First-principles data

With rev-vdW-DF2 + harmonic transition-state theory, we obtain for outward diffusion of C at the Al-terminated Al3Ta(110) surface (1.4 C atoms/nm², from its most stable site 2.15 to 5 Å deep to that up to 2.15 Å deep) (remark: not checked against measurements; a whole plane shifted sideways, so it may depend on the slab's size; a lower route may have been missed) a log10 of the rate constant in s⁻¹ (200 °C) of -9.7, a log10 of the rate constant in s⁻¹ (300 °C) of -5.7 and a log10 of the rate constant in s⁻¹ (400 °C) of -2.8. With r2SCAN+rVV10//rev-vdW-DF2, we obtain for Rh(100) slab with a NH adsorbate layer (lateral cell area: 1.16 nm²) (remark: the surface itself rearranges) a mean formation energy per adsorbate (12.0 per nm², against NH3(g) and H2(g)) of 0.25 eV and a mean formation energy per adsorbate (13.8 per nm², against NH3(g) and H2(g)) of 0.32 eV. Calculations on the ligand transfer F* + Al(C2H5)3 → C2H5* + AlF(C2H5)2, which hands C2H5 to a top La atom (originally bonded to 9 F) on LaF3 (0001) (A = 1.33 nm² per surface cell) with transition-state theory on r2SCAN+rVV10 (remark: this method missed its lab check on barriers; a higher saddle may lie on the way; a lower path may exist; the products lie above the transition state) yield a log10 of the rate constant of crossing the barrier in s⁻¹ (from the adsorbed state, 150 °C) of -6.2, a log10 of the rate constant of crossing the barrier in s⁻¹ (from the adsorbed state, 250 °C) of -2.7 and a log10 of the rate constant of crossing the barrier in s⁻¹ (from the adsorbed state, 350 °C) of -0.2. Calculations on a Ga atom (bonded to 5 O at 1.86 to 2.17 Å) in amorphous In-Ga-O with In:Ga = 1:1 (quenched structure 8, no defects) with r2SCAN (remark: such values missed their lab check; a learned potential made the glass) yield a quadrupole coupling C_Q of ⁷¹Ga of -15.0 MHz and a field-gradient asymmetry η of 0.53. Calculations on the ligand transfer F* + Ga(CH3)3 → CH3* + GaF(CH3)2, which hands CH3 to a top Hf atom (originally bonded to 5 F and 1 O) on amorphous HfO2 surface with an F coverage of 6.7 nm⁻² (A = 1.19 nm² per surface cell) with HSE06-D3(BJ)//r2SCAN+rVV10 (remark: r2SCAN+rVV10 missed its lab check on barriers; a higher saddle may lie on the way; a lower path may exist; one patch of a glass that a learned potential made; the barrier may be largely the molecule's release from another site; the saddle may be that of another motion; the surface is metastable, as it has a lower form) yield an activation barrier (from the adsorbed state) of 1.62 eV, a transition-state energy (relative to the separated reactants) of 0.56 eV and a reverse barrier (from the adsorbed products) of 1.21 eV. With r2SCAN+rVV10 with HSE06 band edges, we obtain for selenium-site boron in antimonselite (Sb2Se3) (substituting at Wyckoff site 4c with 5 Sb around it at a mean 3.00 Å, best-case growth environment for doping, B at -0.08 eV and Se at -0.48 eV versus their elemental reservoirs) (remark: not checked against measurements) a formation energy with Fermi level in mid gap of 1.62 eV. With r2SCAN ΔSCF on r2SCAN+rVV10 geometries, we obtain for a surface Ga atom (bonded to 4 O, and to O of the adsorbate; 2.3 Å below the adsorbate-free surface's top heavy atom) beside the adsorbed product of the step O-GaEt2* + H2O → O-GaEt(OH)* + C2H6 (earlier: GaEt3 binds at O-H and loses Et as C2H6) on OH-terminated amorphous InGaZnO4 (6.9 OH nm⁻²) (adsorption density 0.86 nm⁻²) (remark: its lab check passed, but had no case like this; one small patch, and a learned potential made the glass; the surface is metastable, as it has a lower form; the product may have lower forms) a core-level Ga 2p3/2 binding-energy shift (relative to the substrate's own line) of 0.22 eV, an initial-state part of the Ga 2p3/2 shift (relative to the substrate's own line) of -0.02 eV and a final-state (screening) part of the Ga 2p3/2 shift (relative to the substrate's own line) of 0.24 eV. With r2SCAN-D4/SMD//B3LYP-D4, we obtain for H3O⁺-assisted hydrolysis of Si(OH)3–OSi(OH)3 (a cluster mimicking SiO2) at the Si–O bond in water (6 extra explicit H2O, [etchant] = 1 M, associative pathway) (remark: this method missed its lab check; probably too high, as the hydronium must stay beside the bond) a Gibbs energy of the reactant complex relative to the separated reactants (25 °C) of 0.2 kJ/mol, a Gibbs energy of the intermediate relative to the separated reactants (adduct, 25 °C) of 46.9 kJ/mol, a Gibbs energy of the second transition state relative to the separated reactants (Si-O breaks and 2 H transfers, 25 °C) of 68.9 kJ/mol and a Gibbs energy of the product complex relative to the separated reactants (25 °C) of 18.3 kJ/mol. Calculations on a free-standing (101) slab of tetragonal (P42/nmc) Hf0.5Zr0.5O2 with 6 cation layers (Miller indices referred to a 3.6 × 3.6 × 5.2 Å cell, Hf and Zr alternating plane by plane, unpassivated, 2 Sc on Hf sites and 1 O vacancy per 45 Å² surface cell, dopants in the central layers) with PBEsol on r2SCAN+rVV10 geometries (remark: not checked against measurements; the doped film is only metastable; includes a rearrangement of a face) yield a solution energy (taking up bixbyite Sc2O3 and giving off monoclinic HfO2) of 0.349 eV per Sc and a magnitude of the change on doping in the vacuum-level step of 0.31 eV. Calculations on an O atom (bonded to 3 Ga and 1 Zn; to 3 Ga without the defect; 3.24 Å from the defect) at interstitial H (charge -1; as a hydroxyl; nearest metals Zn at 2.5 Å, Ga at 2.5 Å, Ga at 2.6 Å, Ga at 2.6 Å and Ga at 2.8 Å) in amorphous Ga-Zn-O with Ga:Zn = 5:1 with HSE06 on r2SCAN geometries (remark: such values missed their lab check; a learned potential made the glass; metals trap two of the electrons) yield a quadrupole coupling C_Q of ¹⁷O of 3.80 MHz. With r2SCAN-D4//ωB97X-D3(BJ), we obtain for the gas-phase ligand exchange Nb(CH3)3Cl2 + Zn(C2H5)2 → Nb(C2H5)(CH3)2Cl2 + Zn(C2H5)(CH3) (remark: not checked against measurements; a lower saddle may exist) an activation enthalpy at 298 K (from separated reactants, singlet path) of 19.4 kJ/mol. Calculations on the band of the umbrella of CH3 bonded to C (mixed with the wag of CH2 bonded to C and N; one mode per cell) at the reacting site after the step O-H* + (O)2Hf(NEtMe)2* → (O)3Hf(NEtMe)* + HNEtMe (earlier: Hf(NEtMe)4 binds at O-H and loses NEtMe as HNEtMe, then the grafted group loses NEtMe as HNEtMe to another O-H) on a-SiO2 (4.1 OH/nm²) (A_cell = 1.5 nm²) with r2SCAN+rVV10 (remark: not checked against measurements; one small patch, and a learned potential made the glass; the product may have lower forms) yield an infrared intensity (per cell, field normal to the surface) of 7.9 km/mol. With r2SCAN+rVV10, we obtain for a Cl atom (bonded to Si of the surface) of reacted WOCl4 (split into Cl2OW (on Co and Si), Cl (on Si) and Cl (on Co and Si)) on bare CoSi2(111), ending in a Si-Co-Si trilayer (coverage 0.91 per nm²) (remark: other products may be lower) a bond length Cl-Si (to the surface) of 2.05 Å and a height above the adsorbate-free surface's top heavy atom of 3.1 Å. With r2SCAN, we obtain for a magnesium vacancy in periclase (MgO) (M_tot = 3 μ_B at q = +1, M_tot = 2 μ_B at q = 0) (remark: one charge would lose its carrier to a band; depends on the cell's size) a mass-weighted displacement ΔQ between the charge states (+1/0) of 0.32 amu^½ Å and a largest displacement of an atom between the charge states (+1/0) of 0.02 Å. Calculations on NiCp(NO) adsorbed on Al/Ni-terminated NiAl(110) precovered with 10.7 H per nm² (lateral cell area: 0.94 nm²) with r2SCAN+rVV10//rev-vdW-DF2 (remark: the same calculation in rev-vdW-DF2 missed its lab check on clean surfaces; the layer rearranges into a higher form than its reference, and a lower one may exist) yield an adsorption energy (negative if bound) of -2.25 eV and a change in adsorption energy from the clean surface (positive if weaker) of 0.25 eV. Calculations on the reaction SiH3Cl* → SiH2Cl* + H* on Ni/Si-terminated NiSi(111) precovered with 6.9 Cl per nm² (1.16 nm² cell) with r2SCAN+rVV10//rev-vdW-DF2 (remark: the same calculation in rev-vdW-DF2 missed its lab check on clean surfaces' barriers; the clean surface's value is doubtful; it binds differently on the clean surface) yield an energy of the transition state less that on the clean surface, both relative to the gas of 0.41 eV.